Computed values

Calculations on NbRu3 (Pmm2, no. 25) with r2SCAN+SOC yield a V/N of 14.5 Å³/atom. Calculations on Mg3Y6Cu2Ni (Cmmm, no. 65) with HSE06 hybrid DFT yield a V/N of 24.4 Å³/atom.